With PBEsol+DMFT at 600 K, we obtain for Ru2SrBaO6 (space group No. 139) (double counting: following, kelvin: 600) a smaller of the magnetic-ion shares of the valence and conduction band edge states in DMFT, taken as 0 when no gap exists or a wide band sets it of 0.0 %.
With LDA, we obtain for Fe4Hf3Ge4 (space group No. 71) an E_form of -0.52 eV/atom.